DFT results

Calculations on the reaction La-O + HCl → La-Cl + H-O of one molecule with one La-O bond in vitreous La2Hf2O7 (at one 2.55 Å bond picked as typical, with the attacked La bonded to 8 O, and the leaving O to 2 Hf and 2 La at angles of 95°, 99° and 129° to the bond, in the product) with r2SCAN+rVV10 (remark: a learned potential made the glass; other bonds change too; the molecule falls apart with no barrier; the attacked bond doesn't fully break) yield a r(La_attacked–O_leaving) of 2.43 Å, a La–Cl distance (attacked atom to the molecule's Cl) of 3.21 Å, an interatomic distance between the reacting molecule's Cl and the migrating H of 3.75 Å and an internuclear distance r from the migrating H to the leaving-group O of 0.98 Å.